1. BaAs3 (space group C2/m): HSE06 mean distance from As to its 2 nearest neighbours 2.426 Å